Calculated properties

6-layer MoS2 stacked AbA BcB CaC BcB AbA BcB from bottom to top, stacking order: bottom → top, anions: uppercase; optB86b-vdW (remark: not checked against measurements); separation of the closest atomic planes of layers 1 and 2 (numbered bottom to top) 3.037 Å; separation of the closest atomic planes of layers 2 and 3 (numbered bottom to top) 3.035 Å; separation of the closest atomic planes of layers 3 and 4 (numbered bottom to top) 3.035 Å; separation of the closest atomic planes of layers 4 and 5 (numbered bottom to top) 3.036 Å; separation of the closest atomic planes of layers 5 and 6 (numbered bottom to top) 3.039 Å
5-layer stack of InSe in AbbA BccB CaaC BccB AbbA stacking, stacking order: bottom → top, anions: uppercase; r2SCAN+rVV10; separation of the closest atomic planes of layers 1 and 2 (numbered bottom to top) 3.124 Å; separation of the closest atomic planes of layers 2 and 3 (numbered bottom to top) 3.114 Å; separation of the closest atomic planes of layers 3 and 4 (numbered bottom to top) 3.114 Å; separation of the closest atomic planes of layers 4 and 5 (numbered bottom to top) 3.124 Å
4-layer stack of WSi2N4 in AbBcBbA BcCaCcB CaAbAaC BcCaCcB stacking, stacking order: bottom → top, anions: uppercase; optB86b-vdW (remark: not checked against measurements); separation of the closest atomic planes of layers 1 and 2 (numbered bottom to top) 2.988 Å; separation of the closest atomic planes of layers 2 and 3 (numbered bottom to top) 2.989 Å; separation of the closest atomic planes of layers 3 and 4 (numbered bottom to top) 2.988 Å